Calculated properties

1. Sr8As3PBr4 in R-3m: r2SCAN+rVV10 electrons per atom (filled shells, As 4s) 1.8, band centre from the valence band top (filled shells, As 4s) -8.73 eV, electrons per atom (filled shells, As 4p) 5.0, band centre from the valence band top (filled shells, As 4p) -0.62 eV, electrons per atom (filled shells, P 3p) 5.0, band centre from the valence band top (filled shells, P 3p) -0.70 eV
2. Ce5CuSn3 intermetallic in P63/mcm: r²SCAN electrons per atom (filled shells, Ce 5d) 2.1, band centre from the Fermi level (filled shells, Ce 5d) -1.63 eV, electrons per atom (filled shells, Ce 4f) 1.1, band centre from the Fermi level (filled shells, Ce 4f) -0.42 eV, electrons per atom (filled shells, Cu 3d) 9.7, band centre from the Fermi level (filled shells, Cu 3d) -2.91 eV
3. In2Sn in I4/mmm: r²SCAN electrons per atom (filled shells, In 5s) 1.4, band centre from the Fermi level (filled shells, In 5s) -4.45 eV, electrons per atom (filled shells, In 5p) 1.7, band centre from the Fermi level (filled shells, In 5p) -3.76 eV, electrons per atom (filled shells, Sn 5s) 1.6, band centre from the Fermi level (filled shells, Sn 5s) -6.46 eV
4. K3TcO2(CN)4 in P-1: r²SCAN electrons per atom (filled shells, O 2p) 4.7, band centre from the valence band top (filled shells, O 2p) -2.38 eV, electrons per atom (filled shells, N 2p) 3.7, band centre from the valence band top (filled shells, N 2p) -2.70 eV
5. LaMg5Ge2 (lanthanum magnesium germanide) in Immm: r²SCAN electrons per atom (filled shells, La 5d) 2.5, band centre from the Fermi level (filled shells, La 5d) -2.06 eV, electrons per atom (filled shells, La 4f) 0.2, band centre from the Fermi level (filled shells, La 4f) -1.47 eV, electrons per atom (filled shells, Ge 4s) 1.7, band centre from the Fermi level (filled shells, Ge 4s) -8.87 eV
6. PbSn3S4 (lead tin sulfide) in Pm: r2SCAN+rVV10 electrons per atom (filled shells, S 3p) 4.6, band centre from the valence band top (filled shells, S 3p) -3.20 eV
7. RuRbAsO6 in P312: r²SCAN electrons per atom (filled shells, Rb 4p) 6.0, band centre from the valence band top (filled shells, Rb 4p) -8.97 eV, electrons per atom (filled shells, Ru 4d) 5.5, band centre from the valence band top (filled shells, Ru 4d) -4.67 eV, electrons per atom (filled shells, As 4s) 0.7, band centre from the valence band top (filled shells, As 4s) -9.57 eV
8. CoVTe4 (cobalt vanadium telluride) in P2/m: r2SCAN+rVV10 electrons per atom (filled shells, Co 3d) 8.0, band centre from the Fermi level (filled shells, Co 3d) -1.64 eV, electrons per atom (filled shells, V 3d) 3.9, band centre from the Fermi level (filled shells, V 3d) -1.58 eV, electrons per atom (filled shells, Te 5s) 1.9, band centre from the Fermi level (filled shells, Te 5s) -11.26 eV
9. NpAs in Fm-3m: r²SCAN electrons per atom (filled shells, Np 6d) 2.2, electrons per atom (filled shells, Np 5f) 4.1, band centre from the Fermi level (filled shells, Np 5f) -0.94 eV, electrons per atom (filled shells, As 4s) 1.4, band centre from the Fermi level (filled shells, As 4s) -10.50 eV, electrons per atom (filled shells, As 4p) 3.6
10. I-phase copper(I) tetrathiomolybdate: r2SCAN+rVV10 electrons per atom (filled shells, Cu 3d) 9.6, band centre from the valence band top (filled shells, Cu 3d) -2.60 eV, electrons per atom (filled shells, Mo 4d) 5.1, electrons per atom (filled shells, S 3p) 4.5, band centre from the valence band top (filled shells, S 3p) -3.27 eV
11. In2U3Se6 (indium uranium selenide) in C2/m: r2SCAN+rVV10 electrons per atom (filled shells, In 5s) 1.9, band centre from the Fermi level (filled shells, In 5s) -3.64 eV, electrons per atom (filled shells, In 5p) 0.9, electrons per atom (filled shells, U 6d) 2.2, electrons per atom (filled shells, U 5f) 3.0, band centre from the Fermi level (filled shells, U 5f) -0.73 eV
12. CuAgZnAl intermetallic in P4mm: r²SCAN electrons per atom (filled shells, Al 3p) 2.8, band centre from the Fermi level (filled shells, Al 3p) -4.43 eV
13. Sr5Ta4O15 (strontium tantalum oxide) in P-3c1: r²SCAN electrons per atom (filled shells, Ta 5d) 2.4, band centre from the valence band top (filled shells, Ta 5d) -3.24 eV, electrons per atom (filled shells, O 2p) 5.0, band centre from the valence band top (filled shells, O 2p) -1.84 eV
14. BaNiZrS3 in Cmcm: r²SCAN electrons per atom (filled shells, Ba 5p) 6.0, band centre from the Fermi level (filled shells, Ba 5p) -13.88 eV, electrons per atom (filled shells, Ni 3d) 8.9, band centre from the Fermi level (filled shells, Ni 3d) -1.63 eV, electrons per atom (filled shells, Zr 4d) 2.9, electrons per atom (filled shells, S 3p) 4.9
15. NiSnTe (nickel tin telluride) in Pmn21: r²SCAN electrons per atom (filled shells, Te 5s) 1.8, band centre from the Fermi level (filled shells, Te 5s) -11.87 eV, electrons per atom (filled shells, Te 5p) 4.3, band centre from the Fermi level (filled shells, Te 5p) -3.63 eV
16. Mg3Ni4In2 in P-3m1: r²SCAN electrons per atom (filled shells, Ni 3d) 9.1, band centre from the Fermi level (filled shells, Ni 3d) -1.61 eV, electrons per atom (filled shells, In 5s) 1.4, band centre from the Fermi level (filled shells, In 5s) -6.47 eV, electrons per atom (filled shells, In 5p) 3.1, band centre from the Fermi level (filled shells, In 5p) -3.35 eV